Computed values

| Formula | Space group | Case | Functional | Result | experimental value |
|---|---|---|---|---|---|
| rock-salt SrSe | Fm-3m | - | r2SCAN+rVV10 | phonon cut-off frequency ν_max 206 cm-1; highest LO phonon frequency at Γ 206 cm-1; mean vibrational frequency 120 cm-1; first-moment Debye temperature 231 K; width of the largest phonon bandgap 0 cm-1; energy of zero-point lattice vibrations 22.4 meV atom⁻¹ | zone-centre LO phonon 201 cm⁻¹ |
| orthorhombic SrHfO3 | Pnma | - | r²SCAN | temperature coefficient of the valence band edge at room temperature (fixed lattice) 0.50 meV/K; fixed-lattice zero-point renormalisation of the valence band edge 464 meV; VBM renormalization at room temperature without thermal expansion 549 meV | - |
| Ag2SnSiS4 | Pmn2_1 | conduction electrons | r2SCAN + SOC | highest power factor normalised by the relaxation time at room temperature 11 ×10¹⁰ W/(m K² s); highest power factor normalised by the relaxation time at 600 K 24 ×10¹⁰ W/(m K² s); highest power factor normalised by the relaxation time at 900 K 35 ×10¹⁰ W/(m K² s) | - |
| KBaFeO3 | Cmce | - | r2SCAN+U | square root of the per-axis mean-square displacement (MSD) of K at 0 K 0.064 Å; square root of the per-axis mean-square displacement (MSD) of Ba at 0 K 0.039 Å; square root of the per-axis mean-square displacement (MSD) of Fe at 0 K 0.041 Å; square root of the per-axis mean-square displacement (MSD) of O at 0 K 0.068 Å | - |